Computed values

compound, symmetry, system, theory, electronic density of states near the Fermi level (within about 0.4 eV) [states/eV per atom]
NbTi₅C₆, #10, "point defect N_C (site 2 of 4), 1/24 substitution", DFT-PBEsol, 0.235